Calculated properties

bare monoclinic-phase HfO₂ (1̄11) substrate, surface Hf atom (bonded to 6 O; 1.4 Å below the surface's top heavy atom; one of 9 alike) by r2SCAN ΔSCF on r2SCAN+rVV10 geometries (remark: its lab check passed, but had no case like this; less sure for a transition metal in a compound) => hafnium 4f7/2 core-electron binding energy shift (ΔCEBE) from the same level in the substrate 0.10 eV, initial-state term of ΔEB(Hf 4f7/2) relative to the substrate line -0.03 eV, core-hole screening contribution to the Hf 4f7/2 BE shift relative to the substrate signal 0.13 eV